DFT results

Task: estimate the r²SCAN result for a sheet of NbS2 (R3m) (1 layer) (remark: doubtful: it includes the strain energy of another functional's geometry).
Answer: ΔHf -1.17 eV atom⁻¹

Q: What does r²SCAN give for 1T-cobalt diselenide (remark: doubtful: it includes the strain energy of another functional's geometry)?
A: The ΔHf is -0.30 eV atom⁻¹.
In experiments on CoSe2 (Pa-3), the formation enthalpy is -92.5 kJ/mol, or -0.32 eV/atom (298.15 K, from cell measurements at 343 to 431 K, electrochemical cell).

Task: estimate the r²SCAN result for Ge3Si2C (P3m1).
Answer: ΔHf 0.40 eV atom⁻¹

Task: estimate the r²SCAN result for Hf3Nb3Si2 (R-3).
Answer: ΔHf -0.33 eV atom⁻¹

Task: estimate the GGA-PBEsol result for Ca4Ga8SnGe3 (I4/mmm).
Answer: ΔHf -0.34 eV atom⁻¹

Q: What does r²SCAN give for Cd4SnS5 (I4/mmm)?
A: The ΔHf is -0.67 eV atom⁻¹.

Q: What does r2SCAN-L give for TaMn2Ge (P4/mmm) (remark: doubtful: it includes the strain energy of another functional's geometry)?
A: The ΔHf is -0.14 eV atom⁻¹.

Q: What does r2SCAN+rVV10 give for a nanosheet of SnZnSeTe (P6_3mc) (1 layer thick)?
A: The ΔHf is -0.33 eV atom⁻¹.

Task: estimate the GGA-PBEsol result for Mg2Zn3S4Se (I-4m2).
Answer: ΔHf -1.01 eV atom⁻¹

Q: What does r²SCAN give for Ti3CoZn2 (P4/mmm)?
A: The ΔHf is -0.23 eV atom⁻¹.

Q: What does r²SCAN give for GaAl4P4As (Cm)?
A: The ΔHf is -0.68 eV atom⁻¹.

Task: estimate the TM result for NaLiScSbS4 (P2/m).
Answer: ΔHf -1.32 eV atom⁻¹